| Compound | Symmetry | Case | Method | Formation energy [eV per atom] | experiment |
|---|---|---|---|---|---|
| NiTeO4 | P2_1/c | - | r2SCAN+U | -1.2 | - |
| Cu2V6O15 | P-1 | - | r²SCAN | -2.3 | - |
| MnCoAl2 | Fm-3m | nonmagnetic calculation | r²SCAN | -0.2 | - |
| Ti2CdC | P6_3/mmc | - | r²SCAN | -0.6 | - |
| AgAlTe2 | I-42d | - | HSE06+D3 | -0.4 | - |
| Li3AlF6 | Pna2_1 | - | r²SCAN | -3.5 | formation enthalpy -3383.6 kJ/mol (298 K) |
| chalcopyrite MgSnP2 | - | - | r²SCAN | -0.4 | - |
| NiSnSb2 | P-1 | - | r²SCAN | -0.1 | - |
| Cu2FeO2(BO3) ludwigite | - | - | r2SCAN+U | -1.6 | - |
| LaBi3Ni4O12 | P1 | - | r²SCAN | -1.5 | - |
| SrCuF4 | I4/mcm | - | r2SCAN+U | -3.1 | - |
| Th2NiC2 | I4/mmm | - | r²SCAN | -0.5 | - |